Calculated properties

Within DFT-r2SCAN, tetragonal Sc2MnGeC (P4/mmm, #123) is found to have an electrons per atom (filled shells, Ge 4p) of 3.4, a band centre from the Fermi level (filled shells, Ge 4p) of -2.68 eV, an electrons per atom (filled shells, C 2p) of 3.6 and a band centre from the Fermi level (filled shells, C 2p) of -3.40 eV. tetragonal Ti2FeCoIr2Al2 (P-4m2, #115) was studied in DFT-r2SCAN, where its shear modulus equals 127 GPa, its Young's modulus equals 320 GPa, its Poisson ratio equals 0.26, its density equals 10.1 g/cm³, its hydrostatic bulk modulus equals 220 GPa and its universal anisotropy index equals 0.12. Within DFT-r2SCAN, hexagonal Ti2V3Ru (P63/mmc, #194) is found to have an elastic constant (C11) of 286 GPa, an elastic constant (C12) of 128 GPa, an elastic constant (C13) of 137 GPa, an elastic constant (C33) of 319 GPa and an elastic constant (C44) of 66.8 GPa. Within DFT-r2SCAN, triclinic CuB2S4O16 (P-1, #2) is found to have an electron density of states mass of 19 m_e, an effective density of conduction states at 300 K of 2.1e+21 per cm³, a distance to the next conduction band of its spin of 4.70 eV, a distance to the conduction bottom of the other spin of 4.66 eV, a hole mass of 17 m_e and a hole density of states mass of 8.9 m_e. 155Gd Mössbauer spectroscopy of hexagonal GdCo4B (P6/mmm, #191) was studied in DFT-r2SCAN, where its mean isomer shift against a source in SmPd3 equals 0.20 mm/s. orthorhombic SrSn4Se5 (Immm, #71) was studied in r²SCAN+rVV10, where its field gradient Vzz (Sr) equals -2.28 ×10²¹ V/m², its field gradient's asymmetry (Sr) equals 0.40, its quadrupole coupling size (Sr) equals 16.8 MHz and its highest NQR line (Sr) equals 2.76 MHz. orthorhombic Y3MgAgAu2Cd2 (Amm2, #38) was studied in DFT-r2SCAN, where its field gradient Vzz (Mg) equals -0.08 ×10²¹ V/m², its field gradient's asymmetry (Mg) equals 0.37, its quadrupole coupling size (Mg) equals 0.387 MHz, its highest NQR line (Mg) equals 0.113 MHz, its field gradient Vzz (Ag) equals -2.73 ×10²¹ V/m² and its field gradient's asymmetry (Ag) equals 0.40. Sr3Fe2O6 (R-3c) was studied in r²SCAN+U, where its electron density of states mass equals 8.6 m_e, its effective density of conduction states at 300 K equals 6.3e+20 per cm³, its distance to the next conduction band of its spin equals 0.29 eV, its hole mass equals 3.2 m_e, its hole density of states mass equals 4.6 m_e and its effective density of valence states at 300 K equals 2.4e+20 per cm³.